r2SCAN+rVV10 predicts that the point defect Mn_Ge in cristobalite-like germanium diselenide (I4̄2d) has a Mn site-projected magnetic moment inside the PAW augmentation sphere, defect charge -1 of 3.79 μB and a Mn site-projected magnetic moment inside the PAW augmentation sphere, defect charge -2 of 4.28 μB.

LAK on r2SCAN geometries gives a Zn atom (bonded to 4 O at 1.87 to 2.38 Å) in gallium zinc oxide (amorphous, 1 Ga per 5 Zn) (quenched, defect-free, sample ID 7) (remark: such values missed their lab check; a learned potential made the glass) a ⁶⁷Zn NQCC (C_Q) of 43.0 MHz.

r2SCAN meta-GGA predicts that a Zn atom (neighbours O at 1.91, 1.97 and 2.01 Å; H at 1.71 Å; nearest metal Zn at 2.71 Å; 1.71 Å from the defect) at an O vacancy holding one H (charge +1; as H on metal; the missing O was bonded to 1 In, 1 Ga and 2 Zn; nearest metals Zn at 1.9 Å, Zn at 1.9 Å, In at 2.2 Å, Ga at 2.5 Å and Ga at 3.6 Å) in amorphous In-Ga-Zn oxide (In:Ga:Zn = 1:4:1) (remark: not checked against measurements; a learned potential made the glass; without the cell's charged background, about 0.2 eV higher per unit of positive charge; with the core hole its sign may differ) has an initial-state Zn 1s core-level shift (CLS) from the mean Zn binding energy in the defect-free film of 0.93 eV and a change in the atom's initial-state Zn 1s binding energy on introducing the defect of 0.95 eV.

rev-vdW-DF2//r2SCAN+rVV10 gives the reaction O-H* + O-SnMe3* → (O)2SnMe2* + CH4 (later ligand exchange; following O-H* + SnMe4 → O-SnMe3* + CH4; the grafted Sn is bonded to one O of the surface) on hydroxylated rutile SnO2(110), with 4.7 terminal OH and 4.7 bridging OH per nm² (1.29 nm² cell) (remark: not checked against measurements; sensitive to the slab's thickness) a reaction energy to the separated products of -0.21 eV, a reaction energy to the adsorbed products, before desorption of -0.34 eV and an energy needed to release the adsorbed product into the gas phase of 0.13 eV.

HSE06 ΔSCF on r2SCAN geometries gives Ga on Si's site next to Ti on Si's site in 4H-SiC (P63mc) (4H polytype, charge -1, on the Si site with 4 C at 1.89 to 1.90 Å and the Si site with 4 C at 1.88 to 1.89 Å, atom: Ti with 4 C at 1.97 to 2.02 Å, part of the defect) (remark: such values missed their lab check, which had only other elements) a Ti 2p binding energy minus that of titanium substituting for silicon in charge state 0 of -0.55 eV.

RPBE on r2SCAN geometries predicts that the point defect Ag_V in vanadium nitride (VN) (P6̄m2) (chemical-potential range limited by precipitation of the pure elements or by vacancies forming spontaneously, without other compounds as competing phases) (remark: not checked against measurements) has a solution energy of Ag under V-rich conditions, relative to bulk Ag of 6.58 eV and a solution energy of Ag under N-rich conditions, relative to bulk Ag of 4.63 eV.

DFT (PBEsol) gives ZnO(101̄0)-supported Mn_3 (clean surface, wurtzite phase) (lowest-energy isomer identified, without surface reaction) (remark: the same calculation in r2SCAN+rVV10 missed its lab check; rests on an intact structure that is metastable against reacting with the surface) an Eb/n relative to isolated gas-phase atoms (positive = bound) of 2.68 eV.

harmonic transition-state theory on r2SCAN+rVV10//rev-vdW-DF2 predicts that the reaction SiCl4* → SiCl3* + Cl* on Ni-terminated δ-Ni2Si(100) (axes b < a < c) precovered with 5.7 Cl per nm² (lateral cell area: 1.05 nm²) (remark: the same calculation in rev-vdW-DF2 missed its lab check on clean surfaces' barriers; DFT didn't follow the whole path; may be too fast, as any rise to the separated fragments isn't counted) has a log10 of the rate constant of the forward reaction in s⁻¹ at 200 °C of 3.7, a log10 of the rate constant of the forward reaction in s⁻¹ at 300 °C of 5.2 and a log10 of the rate constant of the forward reaction in s⁻¹ at 400 °C of 6.2.